DFT results

crystal & symmetry & system & method & result \\
\hline
AsAl4B3N8 & P3m1 & - & N12-SX & calculated smallest direct gap 1.832 eV \\
Ba3In2O6 (barium indium oxide) & I4/mmm, #139 & - & SCAN0 & calculated smallest direct gap 3.712 eV; median optical transition energy 10.35 eV \\
CSe2 & P42/mnm & at 1.5 GPa & B3LYP & calculated smallest direct gap 3.108 eV \\
Zn2MgK3Sb3O12 & C2, #5 & - & HSE06 & calculated smallest direct gap 3.982 eV \\
Pb2YNbO6 (lead yttrium niobium oxide) & C2/m, #12 & ε_biax = +0.8% in the (001) plane & TM & calculated smallest direct gap 2.181 eV \\
C4H5NO3 & P212121, #19 & under 4 GPa pressure & r2SCAN+rVV10 & calculated smallest direct gap 4.402 eV \\
LiIrS2 (lithium iridium sulfide) & P-3m1, #164 & - & HISS & calculated smallest direct gap 3.079 eV; orientationally averaged effective hole mass (harmonic average) 0.848 m0; Hill-averaged shear modulus G_H 48.21 GPa; Young's modulus (Voigt–Reuss–Hill average) 122.0 GPa; elastic tensor component C11 229.7 GPa; elastic tensor component C12 70.24 GPa \\
C5H5NTe3 & P-1, #2 & +2.4% biaxial strain in (001), no Poisson relaxation & HISS & calculated smallest direct gap 1.226 eV \\
MgS2O7 & P-1, #2 & - & TASK & calculated smallest direct gap 7.941 eV \\
MoH3F3 & R3m, #160 & - & evGW0@r2SCAN & calculated smallest direct gap 5.814 eV \\
Bi4Sr4K2RbCs & I4mm, #107 & - & r²SCAN & calculated smallest direct gap 1.157 eV \\
scheelite SrWO4 & I41/a & +3% shear strain between [001] and [100] & GW (G₀W₀@HSE06) & calculated smallest direct gap 7.122 eV \\
MgSe2 (magnesium selenide) & R-3m, #166 & - & HSE06 & calculated smallest direct gap 0.885 eV \\
CH7F5N6O2S & P-1, #2 & under 1 GPa pressure & HSE06+D3(BJ) & calculated smallest direct gap 4.989 eV \\
Sr3AsClBr2 & P4/mmm, #123 & ε_biax = -0.5% in the (001) plane & HSE06 & calculated smallest direct gap 2.294 eV; orientationally averaged effective hole mass (harmonic average) 0.403 m0; total energy per atom referenced to zero strain 0.577 meV per atom; mean in-plane normal stress in the tension-positive convention -0.446 GPa \\
Sr2NCl & R-3m & - & r²SCAN & calculated smallest direct gap 2.197 eV \\
KScSe2 (potassium scandium selenide) & P3m1, #156 & - & HSE06 & calculated smallest direct gap 2.921 eV \\
Zr3PtS6Se2 & R-3m, #166 & - & LAK & calculated smallest direct gap 0.882 eV \\
C5H5NO3 & Pnma, #62 & under 1 GPa pressure & HSE06+D3(BJ) & calculated smallest direct gap 4.993 eV \\
K4Ta3NbO12 (potassium tantalum niobium oxide) & Im-3m, #229 & ε_biax = -1% in the (111) plane & HSE06 & calculated smallest direct gap 3.367 eV; total energy per atom referenced to zero strain 3.323 meV per atom; mean in-plane normal stress in the tension-positive convention -3.963 GPa \\
Zr2N2O & C2/m, #12 & ε_biax = +2% in the (100) plane & HSE06 & calculated smallest direct gap 3.023 eV \\
CaH2F4 & Fddd, #70 & - & DD-RSH-CAM & calculated smallest direct gap 14.41 eV \\
BaAg2GeSe2Te2 & Fmm2 & on the lattice of BaAg2SiSe2Te2 & HSE06 & calculated smallest direct gap 0.873 eV \\
AlLiSiGeO6 & P2, #3 & ε_biax = -0.5% in the (010) plane & TASK & calculated smallest direct gap 7.161 eV \\